Calculations on Hf8Mo3WPb4 in I4/mmm with r2SCAN yield a mass per unit volume of 13.94 g/cm3, an average nearest-neighbor distance ⟨d_NN⟩ of 2.943 Å, a unit cell dimension a of 7.062 Å, a cell length c of 13.03 Å, a mean interatomic distance between molybdenum and its 8 nearest neighbouring atoms of 2.905 Å and a mean interatomic distance between tungsten and its 8 nearest neighbouring atoms of 2.903 Å.
With r2SCAN, we obtain for ordered Ga0.5Al0.5P0.25Sb0.25As0.5 in Pm a mass per unit volume of 4.357 g/cm3, an average nearest-neighbor distance ⟨d_NN⟩ of 2.445 Å, a unit cell dimension a of 5.729 Å, a b lattice parameter of 4.059 Å, a cell length c of 8.129 Å and an angle β between the conventional lattice vectors a and c of 90.04 degrees.
With r2SCAN, we obtain for Al2Ga4N2P3As in P1 a mass per unit volume of 4.258 g/cm3, an average nearest-neighbor distance ⟨d_NN⟩ of 2.128 Å, a unit cell dimension a of 6.287 Å, a b lattice parameter of 6.298 Å, a cell length c of 6.323 Å and a nearest-neighbor distance averaged over Ga atoms of 2.048 Å.
With PBEsol, we obtain for Sn2Si3Ge in P21 a mass per unit volume of 4.983 g/cm3, an average nearest-neighbor distance ⟨d_NN⟩ of 2.480 Å, a unit cell dimension a of 6.030 Å, a b lattice parameter of 6.039 Å, a cell length c of 7.217 Å and an angle β between the conventional lattice vectors a and c of 90.22 degrees.
With HSE06, we obtain for K2TlPO4 in I-42m a mass per unit volume of 4.315 g/cm3, an average nearest-neighbor distance ⟨d_NN⟩ of 1.991 Å, a unit cell dimension a of 6.403 Å, a cell length c of 7.087 Å and a mean interatomic distance between potassium and its 4 nearest neighbouring atoms of 2.626 Å.
With r2SCAN, we obtain for Mn6Fe6Pt2CoNi in I4mm a mass per unit volume of 9.128 g/cm3, an average nearest-neighbor distance ⟨d_NN⟩ of 2.620 Å, a unit cell dimension a of 5.303 Å, a cell length c of 15.17 Å, a mean interatomic distance between nickel and its 12 nearest neighbouring atoms of 2.644 Å and a mean interatomic distance between cobalt and its 12 nearest neighbouring atoms of 2.639 Å.
With r2SCAN, we obtain for ordered Ba0.5Sr0.5Ir in Pmc21 a mass per unit volume of 8.620 g/cm3, an average nearest-neighbor distance ⟨d_NN⟩ of 2.766 Å, a unit cell dimension a of 4.576 Å, a b lattice parameter of 5.795 Å, a cell length c of 8.854 Å and a mean interatomic distance between barium and its 13 nearest neighbouring atoms of 3.653 Å.
With r2SCAN, we obtain for InGa5Al4P6Sb4 in Cm a mass per unit volume of 4.263 g/cm3, an average nearest-neighbor distance ⟨d_NN⟩ of 2.451 Å, a unit cell dimension a of 33.55 Å, a b lattice parameter of 4.093 Å, a cell length c of 7.076 Å and an angle β between the conventional lattice vectors a and c of 94.06 degrees.
Calculations on La3Au3As2PH3 in R3 with r2SCAN yield a mass per unit volume of 8.927 g/cm3, an average nearest-neighbor distance ⟨d_NN⟩ of 2.161 Å, a unit cell dimension a of 7.494 Å, a cell length c of 13.67 Å, a mean interatomic distance between arsenic and its 3 nearest neighbouring atoms of 2.636 Å and a mean interatomic distance between phosphorus and its 3 nearest neighbouring atoms of 2.465 Å.
With PBEsol, we obtain for HgPbSSe in P2/m a mass per unit volume of 6.362 g/cm3, an average nearest-neighbor distance ⟨d_NN⟩ of 2.524 Å, a unit cell dimension a of 7.703 Å, a b lattice parameter of 4.475 Å, a cell length c of 8.073 Å and an angle β between the conventional lattice vectors a and c of 103.3 degrees.
With r2SCAN, we obtain for Mg2InCuAl3Ge2 in Amm2 a mass per unit volume of 4.679 g/cm3, an average nearest-neighbor distance ⟨d_NN⟩ of 2.620 Å, a unit cell dimension a of 4.045 Å, a b lattice parameter of 11.94 Å, a cell length c of 6.662 Å and a mean interatomic distance between magnesium and its 11 nearest neighbouring atoms of 2.997 Å.
With r2SCAN, we obtain for LaAgGa2 in Cmcm a mass per unit volume of 7.485 g/cm3, an average nearest-neighbor distance ⟨d_NN⟩ of 2.778 Å, a unit cell dimension a of 4.793 Å, a b lattice parameter of 10.64 Å, a cell length c of 6.720 Å and a mean interatomic distance between silver and its 11 nearest neighbouring atoms of 3.072 Å.